{"formula": "In-Ga-Zn oxide (amorphous, 4:1:1 metal atomic ratio)", "case": "In atom (bonded to 6 O; 3.90 Å from the defect) at an O vacancy (charge +2; the missing O was bonded to 2 In, 1 Ga and 1 Zn; nearest metals Zn at 2.2 Å, Ga at 2.3 Å, In at 2.5 Å, In at 2.5 Å and Ga at 3.2 Å)", "xc": "r2SCAN meta-GGA", "remark": "such values missed their lab check, which had only other elements; a learned potential made the glass; includes a lasting rearrangement of the glass", "¹¹⁵In NMR quadrupolar coupling parameter C_Q [MHz]": -187, "asymmetry parameter η of the electric field gradient tensor": 0.62}
{"formula": "single Ag adatom on 3% biaxially tensile-strained Ir(111)", "xc": "DFT (PBEsol)", "remark": "not checked against measurements", "ΔE_hop, easy direction [eV]": 0.130}
{"formula": "cubic BN", "case": "antisite B on the N sublattice, charge -1, spin 1/2, about C3v symmetry, nucleus: B with 3 N at 1.57 to 1.59 Å and 1 B at 1.60 Å, 1.6 Å from the atom with the most spin, mean of 3 alike", "xc": "HSE06 hybrid DFT", "C_Q(¹¹B) [MHz]": -2.64, "η_Q": 0.11, "net spin within the atom's Voronoi cell [electrons]": 0.025, "integrated s spin density inside the atomic PAW sphere [electrons]": 0.002, "atomic p spin population ρ_p (PAW sphere) [electrons]": 0.010}
{"formula": "Gd-doped antipolar orthorhombic Pbca HfO₂ with 12.5% Gd on the cation sites and 3.12% charge-compensating O vacancies on the O sites", "case": "polar-phase (001) in-plane lattice, ε_∥ = +2%, this phase in its lowest-energy epitaxial orientation, single quasirandom Hf₂₈Gd₄O₆₂ supercell", "xc": "DFT (PBEsol)", "remark": "not checked against measurements", "relative energy with respect to the ferroelectric Pca2_1 film [meV per formula unit]": -15.9}